DFT results

Task: estimate the PBEsol result for CsCl-type AuZn (at a pressure of 4 GPa).
Answer: lattice parameter a 3.102 angstrom, density 14.60 g/cc, mean distance to the closest neighbouring atom 2.686 angstrom, minimum first-shell distance around Zn 2.686 angstrom, maximum distance from Zn to its first-shell neighbors 2.686 angstrom and relative change in volume ΔV/V0 -2.598 %
Experimentally, AuZn (B2, Pm-3m) at ambient pressure has a = 3.12 Å.